Calculated properties

Task: estimate the harmonic transition-state theory on optB88-vdW//rev-vdW-DF2 result for Si2Cl6* splitting into 2 SiCl3* on Si-terminated TaSi2(10-12) precovered with 15.7 F per nm² (lateral cell area: 1.53 nm²) (remark: the same calculation in rev-vdW-DF2 missed its lab check on clean surfaces' barriers; the surface itself rearranges; the layer rearranges into a lower form than its reference; the layer has a lower arrangement that the search missed; the barrier may be far too high, as the path may not begin at the reactant's lowest pose; counts from the reactant's rearranged layer; the top may be too high, as its layer is in a higher form than the reactant's; the search may have missed a lower arrangement of the layer; may include a further rebuilding of the surface; may be too fast, as any rise to the separated fragments isn't counted; further bonds break past the saddle).
Answer: log10 of the forward rate constant in s⁻¹ (200 °C) -30.6, log10 of the forward rate constant in s⁻¹ (300 °C) -23.0 and log10 of the forward rate constant in s⁻¹ (400 °C) -17.7

Q: What does PBEsol on r2SCAN geometries give for dissolved Fe in Ni2Al3 (P-3m1) (rich limits set by the pure elements or spontaneous vacancies, ignoring other compounds) (remark: the same calculation in r2SCAN missed its lab check)?
A: The equilibrium activation energy of diffusion by Al vacancies, from its most stable site (Ni-rich) is 2.98 eV and the equilibrium activation energy of diffusion by Al vacancies, from its most stable site (Al-rich) is 6.35 eV.

Task: estimate the r2SCAN result for an O atom (bonded to 2 Ga and 2 Zn at 1.88 to 2.16 Å) in amorphous gallium-zinc oxide (1:1 Ga:Zn) (sample 3, generated by quenching, no defect introduced) (remark: such values missed their lab check; a learned potential made the glass).
Answer: quadrupole coupling C_Q of ¹⁷O 2.03 MHz and field-gradient asymmetry η 0.22

Q: What does r2SCAN ΔSCF give for a vacancy–hydrogen defect pair (V_N–H_i) in α-gallium nitride (charge +2, atom: N with 4 Ga at 1.88 to 2.00 Å, 3.2 Å from the defect) (remark: such values missed their lab check; the H fills the vacancy)?
A: The core-level N 1s binding-energy shift (relative to the perfect crystal) is 0.97 eV, the initial-state part of the N 1s shift (relative to the perfect crystal) is 1.01 eV and the final-state (screening) part of the N 1s shift (relative to the perfect crystal) is -0.04 eV.

Task: estimate the r2SCAN molecular dynamics result for a recoil event initiated on the oxygen sublattice of Si2N2O (disilicon dinitride oxide) (sinoite phase, lattice parameters c < b < a, knock-on atom bound to 2 Si, supercell of 200 atoms at 0 K, launched with 15.7 eV in the [-0.15 1 0.99] direction, 64° from head-on toward a bonded neighbour, O atom 3.3 Å ahead and 0.7 Å off the launch line, single run).
Answer: distance of the struck atom from its site (at 2.45 fs) 0.34 Å, distance of the struck atom from its site (at 4.09 fs) 0.55 Å, distance of the struck atom from its site (at 5.74 fs) 0.77 Å, distance of the struck atom from its site (at 8.3 fs) 1.09 Å, distance of the struck atom from its site (at 12.88 fs) 1.58 Å and distance of the struck atom from its site (at 18.48 fs) 2.02 Å

Task: estimate the RPBE ΔSCF on r2SCAN+rVV10 geometries result for a surface W atom (bonded to 10 W, and to F of the adsorbate; 0.1 Å above the adsorbate-free surface's top heavy atom; one of 7 alike) beside the adsorbed product of the step WF5* → WF4* + F* (earlier: WF6 dissociates at its bond to F) on adsorbate-free W(110) (θ = 0.88 nm⁻²) (remark: its lab check passed, but had no case like this; the product may have lower forms).
Answer: core-level W 4f7/2 binding energy (from the Fermi level, calibrated to one measured line) 31.44 eV and core-level W 4f7/2 binding-energy shift (relative to the substrate's own line) 0.05 eV

Task: estimate the HSE06 result for VP2 (vanadium diphosphide) (C2/m, #12) (structure optimized with r2SCAN, axes chosen so that a > c > b) (remark: its Fermi surface is small, so slight doping could change this greatly).
Answer: product ρλ of resistivity and mean free path (constant mean free path, from the conductivity's mean over directions) 153 ×10⁻¹⁶ Ω m²

Task: estimate the r2SCAN+rVV10 result for chromium substituted on the hafnium site at the 180° domain wall on (010) in ferroelectric Pca2_1 Hf0.5Zr0.5O2 (with tetragonal displacements inverted across the wall and no slip of the polar layers, giving local Pbca order, alternating cation planes normal to c, charge state -1, defect occupying (0, 0, 0) in reduced coordinates of the nonpolar parent, 53 Å² of wall per defect, wall motion taking oxygen across the cation plane) (remark: not checked against measurements).
Answer: barrier for the same area of wall without the defect 0.743 eV